DFT results

Compound, Space group, Method, Result
Sc2NiPt, P4/mmm, DFT (r2SCAN), "electrons per atom (filled shells, Sc 3d) 1.9; band centre from the Fermi level (filled shells, Sc 3d) -2.62 eV; electrons per atom (filled shells, Ni 3d) 8.9; band centre from the Fermi level (filled shells, Ni 3d) -1.90 eV; electrons per atom (filled shells, Pt 5d) 9.0; band centre from the Fermi level (filled shells, Pt 5d) -4.11 eV"
ZrTeS, "P6_3mc, No. 186", r2SCAN+rVV10, "electrons per atom (filled shells, Zr 4d) 2.7; electrons per atom (filled shells, Te 5s) 1.8; band centre from the Fermi level (filled shells, Te 5s) -11.19 eV; electrons per atom (filled shells, Te 5p) 4.3; band centre from the Fermi level (filled shells, Te 5p) -2.66 eV; electrons per atom (filled shells, S 3p) 4.6"